DFT results

With r²SCAN+rVV10//rev-vdW-DF2, we obtain for CH3C(CH2)CH3 adsorbed on Al/Rh-terminated RhAl(110) (remark: the same calculation in rev-vdW-DF2 missed its lab check) an adsorption energy (negative values indicate binding) of -1.10 eV and a formation energy referenced to gas-phase CH₄ and H₂ of 2.60 eV.

Calculations on Br adatom on OH/H-terminated Si(100)-(2×1) (one of each per dimer, all OH on the same side of the row) (coverage of 0.85 nm⁻²) with RPBE-D3//r²SCAN+rVV10 (remark: not checked against measurements; a self-trapped state could be lower; the gap nearly closes, so it's sensitive to the cell and method) yield an E_ads (negative for stable adsorption) of -1.45 eV and an adsorption energy relative to ½ Br₂ of -0.33 eV.

Calculations on atomic O adsorbed on fluorinated α-Al2O3(0001), with 5.1 terminal F and 5.1 bridging F per nm² (coverage 0.73 per nm²) with RPBE-D3//r²SCAN+rVV10 (remark: not checked against measurements; a bond of the surface opens) yield an E_ads (negative for stable adsorption) of -1.35 eV and an adsorption energy relative to ½ O₂ of 1.54 eV.

Calculations on Mo(NtBu)2(NMe2)2 adsorbed on α-cristobalite SiO2(101) with 2.4 OSiMe3 and 2.4 OH per nm² (molecular adsorbate, areal density 0.61 nm⁻²) with ωB97M-V//r²SCAN+rVV10 (remark: not checked against measurements; one of several forms of this termination) yield an E_ads (negative for stable adsorption) of -0.98 eV.

Calculations on Cu(hfac)(cod) adsorbed on Cu(111) (cod: 1,5-cyclooctadiene, hfac: hexafluoroacetylacetonate) with r²SCAN+rVV10//rev-vdW-DF2 (remark: the same calculation in rev-vdW-DF2 missed its lab check; some starts fell apart, so it may be short-lived) yield an adsorption energy (negative values indicate binding) of -1.44 eV and an energy of formation from Cu(s), CH₄(g), H₂O(g), HF(g) and H₂(g) of 18.29 eV.

Calculations on SiCl4 adsorbed on bare NiAl(110) (coverage 1.08 per nm², intact) with rev-vdW-DF2 (remark: the same calculation in r2SCAN+rVV10 missed its lab check; at best metastable, as a reacted form is lower in r2SCAN+rVV10) yield an E_ads (negative for stable adsorption) of -0.35 eV.

With optB88-vdW//rev-vdW-DF2, we obtain for CH₃ adsorbed on the (111) face of rhodium with an existing adlayer of 1.3 acac/nm² (1.57 nm² cell, acac: acetylacetonate) (remark: the same calculation in rev-vdW-DF2 missed its lab check on clean surfaces) an adsorption energy (negative values indicate binding) of -1.95 eV.

Calculations on Ta(NMe2)5 adsorbed on bare rutile TiO2(110) (molecular adsorbate, areal density 0.87 nm⁻²) with rev-vdW-DF2//r²SCAN+rVV10 (remark: not checked against measurements; the gap nearly closes, so it's sensitive to the cell and method; depends on the slab's thickness) yield an E_ads (negative for stable adsorption) of -0.98 eV.

Calculations on HNEt2 adsorbed on bare monoclinic ZrO2(-111) (molecular adsorbate, areal density 0.75 nm⁻²) with ωB97M-V//r²SCAN+rVV10 yield an E_ads (negative for stable adsorption) of -1.65 eV.

With r²SCAN+rVV10, we obtain for BCl₃ adsorbed on the (0001) face of β-Si₃N₄ carrying 6.0 × 10¹⁴ cm⁻² OH and 6.0 × 10¹⁴ cm⁻² NH (molecular adsorbate, areal density 0.67 nm⁻²) (remark: not checked against measurements; the surface is metastable, as it has a lower form; a bond of the surface opens) an E_ads (negative for stable adsorption) of -1.13 eV.

Calculations on H₂O on Si-terminated tetragonal MoSi₂(112) in the presence of preadsorbed oxygen (12.1 × 10¹⁴ atoms/cm²) (slab cell with a surface area of 1.24 nm²) with optB88-vdW//rev-vdW-DF2 (remark: the same calculation in rev-vdW-DF2 missed its lab check on clean surfaces; the surface itself rearranges; the layer has a lower arrangement that the search missed; may include a further rebuilding of the surface) yield an adsorption energy (negative values indicate binding) of -1.32 eV and a weakening of adsorption relative to the clean surface (positive if weaker) of -0.90 eV.

Calculations on trisilylamine adsorbed on bare monoclinic HfO2(-111) (molecular adsorbate, areal density 0.76 nm⁻²) with ωB97M-V//r²SCAN+rVV10 (remark: not checked against measurements; at best metastable, as a reacted form is lower in r2SCAN+rVV10) yield an E_ads (negative for stable adsorption) of -1.98 eV.